DFT results

DFT (PBE) predicts that CrMoO6 (P4/n) (remark: doubtful) has a density of 3.432 g/cm³, a mean distance to the nearest neighbour of 1.714 Å, a lattice constant a of 4.928 Å, a lattice constant c of 9.721 Å and a mean distance from the Cr site to its 5 nearest neighbours of 1.753 Å.
PBE+D3(BJ) gives VSnS4 (P3m1) a density of 4.155 g/cm³, a mean distance to the nearest neighbour of 2.469 Å, a lattice constant a of 3.471 Å, a lattice constant c of 11.41 Å and a mean distance from the V site to its 6 nearest neighbours of 2.408 Å.
DFT (PBEsol) predicts that Na2Zn2CS (P4mm) has a density of 3.724 g/cm³, a mean distance to the nearest neighbour of 2.395 Å, a lattice constant a of 3.791 Å, a lattice constant c of 6.850 Å and a mean distance from the Zn site to its 2 nearest neighbours of 2.059 Å.
DFT (PBEsol) predicts that BaSr2Sn3O9 (P4/mmm) has a density of 6.603 g/cm³, a mean distance to the nearest neighbour of 2.205 Å, a lattice constant a of 4.084 Å, a lattice constant c of 12.25 Å and a mean distance from the Sn site to its 6 nearest neighbours of 2.042 Å.
DFT (PBEsol) gives SnGeP2 (I-42d) a density of 4.878 g/cm³, a mean distance to the nearest neighbour of 2.446 Å, a lattice constant a of 6.612 Å, a lattice constant c of 7.890 Å and a mean distance from the P site to its 2 nearest neighbours of 2.344 Å.
DFT (PBEsol) gives NbWCo4 (F-43m) a density of 11.91 g/cm³, a mean distance to the nearest neighbour of 2.459 Å, a lattice constant a of 6.586 Å and a mean distance from the W site to its 16 nearest neighbours of 2.760 Å.
DFT (PBE) predicts that PbSnSbBi (R3m) has a density of 7.887 g/cm³, a mean distance to the nearest neighbour of 3.188 Å, a lattice constant a of 4.901 Å, a lattice constant c of 19.93 Å and a mean distance from the Sb site to its 4 nearest neighbours of 3.187 Å.
DFT (PBEsol) predicts that Ta (Im-3m) has a density of 17.04 g/cm³, a mean distance to the nearest neighbour of 2.840 Å, a lattice constant a of 3.279 Å and a shortest distance from Ta to another atom of 2.840 Å. Measurements on it find a density of 16600 kg/m³ (at STP) and a = 3.3 Å (cubic).
DFT (PBEsol) gives Ti3ZrO8 (I-42m) a density of 4.960 g/cm³, a mean distance to the nearest neighbour of 1.898 Å, a lattice constant a of 4.844 Å, a lattice constant c of 10.35 Å and a mean distance from the Ti site to its 4 nearest neighbours of 1.892 Å.
DFT (PBE) predicts that Ni3Sn (Pmmn) has a density of 9.404 g/cm³, a mean distance to the nearest neighbour of 2.564 Å, a lattice constant a of 4.275 Å, a lattice constant b of 5.344 Å, a lattice constant c of 4.556 Å and a mean distance from the Ni site to its 12 nearest neighbours of 2.638 Å.
PBE+D3(BJ) gives ZnGeN2 (P-6m2) a density of 5.336 g/cm³, a mean distance to the nearest neighbour of 1.878 Å, a lattice constant a of 3.253 Å, a lattice constant c of 5.638 Å and a mean distance from the Ge site to its 3 nearest neighbours of 1.878 Å.
PBE+D3(BJ) predicts that AuYH4 (Cmmm) (external pressure of 4.5 GPa) has a density of 8.077 g/cm³, a mean distance to the nearest neighbour of 1.698 Å and a mean distance from the Y site to its 6 nearest neighbours of 2.189 Å.
PBE+D3(BJ) predicts that NbPt3S6Se2 (P2/m) has a density of 7.588 g/cm³, a mean distance to the nearest neighbour of 2.429 Å, a lattice constant a of 5.186 Å, a lattice constant b of 3.566 Å, a lattice constant c of 12.17 Å and a β of the conventional cell of 90.34 °.
DFT (PBEsol) predicts that Cs2HgSe (Pm-3m) has a density of 5.668 g/cm³, a mean distance to the nearest neighbour of 3.547 Å and a lattice constant a of 8.614 Å.
r2SCAN meta-GGA gives In2Ga3SbAs4 (R3m) a density of 5.429 g/cm³, a mean distance to the nearest neighbour of 2.530 Å, a lattice constant a of 4.195 Å, a lattice constant c of 51.80 Å and a mean distance from the Sb site to its 4 nearest neighbours of 2.709 Å.
DFT (PBEsol) predicts that Zn4Te3S (Cc) (P1-type order, 42% pairs of dissimilar atoms) has a density of 5.522 g/cm³, a mean distance to the nearest neighbour of 2.473 Å, a lattice constant a of 8.292 Å, a lattice constant b of 14.39 Å, a lattice constant c of 7.978 Å and a β of the conventional cell of 121.3 °.